DFT results

## MgCdTe2 [R3m, #160]
r2SCAN+rVV10 and r2SCAN results
highest thickness-shear piezoelectric coupling K²: 1.2 %
max. e31,f (clamped film): 0.14 C/m2
highest figure of merit for piezoelectric energy harvesting: 0.3 GPa

## AlTe [R3m]
r2SCAN+rVV10 and r2SCAN results
highest thickness-shear piezoelectric coupling K²: 0.4 %
max. e31,f (clamped film): 0.12 C/m2
highest figure of merit for piezoelectric energy harvesting: 0.17 GPa

## ErCrO4 [I4122]
r2SCAN+U and HSE06 results
highest thickness-shear piezoelectric coupling K²: 0.1 %
max. e31,f (clamped film): 0.15 C/m2
highest figure of merit for piezoelectric energy harvesting: 0.24 GPa

## åkermanite-type Ba2CoGe2O7
r2SCAN+U and HSE06 results
highest thickness-shear piezoelectric coupling K²: 0.8 %
max. e31,f (clamped film): 0.17 C/m2
highest figure of merit for piezoelectric energy harvesting: 0.4 GPa